DFT results

Task: estimate the r2SCAN result for the complex formed by an O-site vacancy and a H interstitial in magnesium oxide (MgO) (remark: the atom fills the vacancy).
Answer: complex binding energy for V$_\text{O}^{0}$ + H$_\text{i}^{+}$ → (V$_\text{O}$-H$_\text{i}$)$^{+}$ (positive = bound) 4.23 eV

Q: What does HSE06 give for the complex formed by a F substitutional on O and a N interstitial in baddeleyite-type HfO$_{2}$ (remark: F_O–N_i(-2) can rearrange into a lower defect; F_O–N_i can rearrange into a lower defect; N_i(-3) can rearrange into a lower defect; the host may rearrange around N_i(-3); N_i can rearrange into a lower defect)?
A: The complex binding energy for Fermi level at the conduction band minimum (positive = bound) is 1.29 eV.

Q: What does HSE06 give for the complex formed by Ge on a lattice site and a Cl interstitial in Si?
A: The complex binding energy for Fermi level at the valence band maximum (positive = bound) is -0.02 eV, the complex binding energy for Fermi level in the middle of the gap (positive = bound) is -0.02 eV, the complex binding energy for Fermi level at the conduction band minimum (positive = bound) is -0.03 eV and the complex binding energy for neutral pair from neutral constituents (positive = bound) is -0.03 eV.

Task: estimate the HSE06 result for the complex formed by a Mg substitutional on Si and a Cu interstitial in alpha-quartz SiO$_{2}$ (P3$_{2}$21) (remark: Mg_Si–Cu_i(0) can rearrange into a lower defect; Mg_Si–Cu_i can rearrange into a lower defect).
Answer: complex binding energy for Fermi level in the middle of the gap (positive = bound) 3.03 eV

Task: estimate the r2SCAN result for the complex formed by a C substitutional on N and a Mg substitutional on B in hexagonal BN (remark: C_N–Mg_B(-2) has rearranged away from the named sites).
Answer: complex binding energy for C$_\text{N}^{-}$ + Mg$_\text{B}^{-}$ → (C$_\text{N}$-Mg$_\text{B}$)$^{2-}$ (positive = bound) 0.39 eV

Q: What does PBE0 give for W on Hf's site next to Y on Zr's site in HfZrO4 (Pc) (an ordered alloy) (remark: some electrons of W_Hf–Y_Zr(-7) may be the host's own; W_Hf–Y_Zr(-7) may not be converged; some electrons of W_Hf(-6) may be the host's own; W_Hf(-6) may not be converged; the host may rearrange around W_Hf(-6))?
A: The complex binding energy for W$_\text{Hf}^{6-}$ + Y$_\text{Zr}^{-}$ → (W$_\text{Hf}$-Y$_\text{Zr}$)$^{7-}$ (positive = bound) is -0.37 eV.

Task: estimate the PBE0 result for the complex formed by a N substitutional on O and a Si substitutional on Sc in cubic Sc$_{2}$O$_{3}$.
Answer: complex binding energy for N$_\text{O}^{4+}$ + Si$_\text{Sc}^{+}$ → (N$_\text{O}$-Si$_\text{Sc}$)$^{5+}$ (positive = bound) 0.43 eV, complex binding energy for N$_\text{O}^{3+}$ + Si$_\text{Sc}^{+}$ → (N$_\text{O}$-Si$_\text{Sc}$)$^{4+}$ (positive = bound) 1.12 eV, complex binding energy for N$_\text{O}^{2+}$ + Si$_\text{Sc}^{+}$ → (N$_\text{O}$-Si$_\text{Sc}$)$^{3+}$ (positive = bound) 0.79 eV, complex binding energy for N$_\text{O}^{+}$ + Si$_\text{Sc}^{+}$ → (N$_\text{O}$-Si$_\text{Sc}$)$^{2+}$ (positive = bound) 0.80 eV, complex binding energy for N$_\text{O}^{0}$ + Si$_\text{Sc}^{+}$ → (N$_\text{O}$-Si$_\text{Sc}$)$^{+}$ (positive = bound) 0.70 eV and complex binding energy for N$_\text{O}^{-}$ + Si$_\text{Sc}^{+}$ → (N$_\text{O}$-Si$_\text{Sc}$)$^{0}$ (positive = bound) 0.78 eV

Task: estimate the HSE06 result for the complex formed by a Be substitutional on Si and a Sc substitutional on Si in 4H-SiC (remark: Be_Si–Sc_Si can rearrange into a lower defect).
Answer: complex binding energy for Fermi level in the middle of the gap (positive = bound) -0.33 eV, complex binding energy for Fermi level at the conduction band minimum (positive = bound) -0.81 eV and complex binding energy for neutral pair from neutral constituents (positive = bound) 1.00 eV